r²SCAN-D4//ωB97X-D3(BJ) gives gaseous WClBr (name: bromochlorotungsten) (remark: not checked against measurements; a ground state's spin is unsure; the ion may have a lower form) an AEA of 1.89 eV and a vertical detachment energy of the anion of 2.17 eV.

B2GP-PLYP-D3(BJ)//ωB97X-D3(BJ) predicts that gaseous HfCp2H (name: bis(cyclopentadienyl)hydridohafnium) (remark: not checked against measurements; a ground state's spin is unsure; more diffuse functions might bind the anion more) has an AEA of 0.15 eV and a vertical detachment energy of the anion of 0.20 eV.

ωB97M-V//ωB97X-D3(BJ) predicts that gaseous GaMe3 (name: trimethylgallium (TMGa)) (remark: not checked against measurements; the ion is at best metastable) has an AEA of -0.20 eV and a vertical detachment energy of the anion of 0.56 eV.

ωB97M-V//ωB97X-D3(BJ) predicts that gaseous MeCp (name: methylcyclopentadienyl radical) has an AEA of 1.60 eV.

B2GP-PLYP-D3(BJ)//ωB97X-D3(BJ) gives gaseous CuCl(CNMe) (name: chloro(methyl isocyanide)copper) (remark: not checked against measurements) an AEA of 0.38 eV and a vertical detachment energy of the anion of 1.15 eV.

B2GP-PLYP-D3(BJ)//ωB97X-D3(BJ) predicts that gaseous Si(SiH3)Cl3 (name: trichloro(silyl)silane) (remark: not checked against measurements) has an AEA of 0.54 eV and a vertical detachment energy of the anion of 2.73 eV.

PBE0-D3(BJ)//ωB97X-D3(BJ) predicts that gaseous CH2=CF (name: 1-fluorovinyl radical) (remark: this method's mean absolute error is over its lab check's limit) has an AEA of 1.30 eV.

ωB97M-V//ωB97X-D3(BJ) gives gaseous YCl2(NHMe2) (name: dichloro(dimethylamine)yttrium) (remark: not checked against measurements) an AEA of 0.76 eV.

ωB97M-V//ωB97X-D3(BJ) predicts that gaseous GeMe2(NEt2) (name: (diethylamido)dimethylgermanium) (remark: not checked against measurements) has an AEA of 1.34 eV.

PBE0-D3(BJ)//ωB97X-D3(BJ) predicts that gaseous CH2Cl (name: chloromethyl radical) (remark: this method's mean absolute error is over its lab check's limit) has an AEA of 0.48 eV.

ωB97M-V//ωB97X-D3(BJ) predicts that gaseous CoCl(NMe3) (name: chloro(trimethylamine)cobalt) (remark: not checked against measurements; the ion is at best metastable) has an AEA of -0.30 eV.

PBE0-D3(BJ)//ωB97X-D3(BJ) predicts that gaseous SnHEt3 (name: triethylhydridotin) (remark: not checked against measurements; the ion is at best metastable) has an AEA of -0.63 eV and a vertical detachment energy of the anion of 0.73 eV.

ωB97M-V//ωB97X-D3(BJ) gives gaseous Si(allyl)Me2 (name: (allyl)dimethylsilicon) (remark: not checked against measurements) an adiabatic electron affinity (anion optimises to a rearranged structure) of 0.95 eV.

CCSD(T)//ωB97X-D3(BJ) gives gaseous GaO2 (name: gallium dioxide) an AEA of 4.09 eV.

ωB97M-V//ωB97X-D3(BJ) predicts that gaseous SiEtF (name: ethylfluorosilicon) has an AEA of 0.34 eV.

ωB97M-V//ωB97X-D3(BJ) gives gaseous CH3CHNHCH(CH3)CH2CH3 (remark: not checked against measurements; the ion is at best metastable) an AEA of -0.34 eV.

B2GP-PLYP-D3(BJ)//ωB97X-D3(BJ) gives gaseous CoOBr2 (name: dibromooxocobalt) (remark: not checked against measurements; the double hybrid and the other functionals disagree) an AEA of 5.39 eV.

B2GP-PLYP-D3(BJ)//ωB97X-D3(BJ) predicts that gaseous CuCl(NMe3) (name: chloro(trimethylamine)copper) (remark: not checked against measurements; the ion is at best metastable; a dipole-bound anion wouldn't show in this basis) has an AEA of -0.58 eV.

CCSD(T)//ωB97X-D3(BJ) gives gaseous VO (name: vanadium monoxide) (remark: not checked against measurements; spin-contaminated) an AEA of 1.20 eV and a vertical detachment energy of the anion of 1.20 eV.

r²SCAN-D4//ωB97X-D3(BJ) predicts that gaseous ZrCp(OH) (name: (cyclopentadienyl)(hydroxo)zirconium) (remark: not checked against measurements; a ground state's spin is unsure) has an AEA of 0.40 eV and a vertical detachment energy of the anion of 0.47 eV.

ωB97M-V//ωB97X-D3(BJ) gives gaseous MoO2Cl(SMe2) (name: chloro(dimethyl sulfide)dioxomolybdenum) (remark: not checked against measurements) an AEA of 1.66 eV.

ωB97M-V//ωB97X-D3(BJ) gives gaseous Bi (name: bismuth atom) (remark: not checked against measurements) an AEA of 1.14 eV.

B2GP-PLYP-D3(BJ)//ωB97X-D3(BJ) gives gaseous Ta(OEt)5 (name: pentaethoxotantalum) (remark: not checked against measurements; the ion is at best metastable) an AEA of -0.33 eV and a vertical detachment energy of the anion of 0.45 eV.

CCSD(T)//ωB97X-D3(BJ) predicts that gaseous AlMe2Br (name: bromodimethylaluminium) (remark: not checked against measurements) has an AEA of 0.46 eV and a vertical detachment energy of the anion of 1.40 eV.

PBE0-D3(BJ)//ωB97X-D3(BJ) gives gaseous CH2NMe2 (name: dimethylaminomethyl radical) (remark: this method's mean absolute error is over its lab check's limit; the ion is at best metastable) an AEA of -0.45 eV.

CCSD(T)//ωB97X-D3(BJ) gives gaseous CHF2OCH3 (name: difluoromethyl methyl ether) (remark: not checked against measurements; the ion is at best metastable) an adiabatic electron affinity for forming the anion as weakly bound fragments of -0.03 eV and an E(neutral) − E(anion) at the optimised anion geometry (weakly bound fragments) of 4.62 eV.

r²SCAN-D4//ωB97X-D3(BJ) gives gaseous Si(allyl)F3 (name: (allyl)trifluorosilane) (remark: not checked against measurements; the ion is at best metastable) an AEA of -0.53 eV and a vertical detachment energy of the anion of 2.51 eV.

ωB97M-V//ωB97X-D3(BJ) gives gaseous ZnH(NEtMe) (name: (ethylmethylamido)hydridozinc) (remark: not checked against measurements; the ion is at best metastable) an AEA of -0.31 eV and a vertical detachment energy of the anion of 0.51 eV.

B2GP-PLYP-D3(BJ)//ωB97X-D3(BJ) predicts that gaseous MnS (name: manganese monosulfide) (remark: not checked against measurements; a ground state's spin is unsure) has an AEA of 1.87 eV and a vertical detachment energy of the anion of 1.95 eV.

PBE0-D3(BJ)//ωB97X-D3(BJ) predicts that gaseous GaCl(NMe3) (name: chloro(trimethylamine)gallium) (remark: not checked against measurements; more diffuse functions might bind the anion more; the ion is at best metastable; a dipole-bound anion wouldn't show in this basis) has an AEA of 0.00 eV.

ωB97M-V//ωB97X-D3(BJ) gives gaseous CH3C(CH2)(CH3)SH (remark: not checked against measurements) an adiabatic electron affinity for forming the anion as weakly bound fragments of 2.27 eV.

ωB97M-V//ωB97X-D3(BJ) predicts that gaseous Si(iPr)F (name: fluoro(isopropyl)silicon) (remark: not checked against measurements) has an AEA of 0.42 eV.